Calculated properties

NaSr₇Ag₈(AsO₄)₈ in No. 8 by HSE06 (remark: the magnetic order is undecided) → magnetic moment per atom 0.02 μB per atom
Pd3S2 in R32, (10-11) surface by the study of adsorption in HSE06+D4 (starting from r²SCAN's structures) → H adsorption energy (HSE06+D4) -0.30 eV, S adsorption energy (HSE06+D4) -0.02 eV, ΔE_H* − ΔE_S* at the HSE06-D4 level -0.28 eV
Ga₂BiP in No. 122, B interstitial (Bᵢ) by r²SCAN+rVV10 (remark: may include the filling of a band) → binding energy of a single interstitial B atom -3.17 eV
marcasite FeTe2 in Pnnm by r2SCAN → formation energy -0.07 eV atom⁻¹; vs observed: formation enthalpy = -17.2 kcal/mol (298 K)